With HSE06, we obtain for Ag6GeCrS8 (space group Pm) (+1% biaxial strain in the (010) plane) a calculated band gap of 0.71 eV.

Calculations on rhombohedral Ge2O3H2 (space group R-3) with PBEsol+D3 yield a calculated band gap of 4.25 eV.